DFT results

Task: estimate the r2SCAN+rVV10 result for La<sub>6</sub>Hg<sub>3</sub>Sb<sub>8</sub> (C2).
Answer: formation energy -1.03 eV per atom